Within MACE-MPA-0 (machine-learned potential), orthorhombic Fe2PtCo (Pmmm) is found to have a lowest optical phonon at the zone centre (negative if imaginary) of 115.5 cm⁻¹.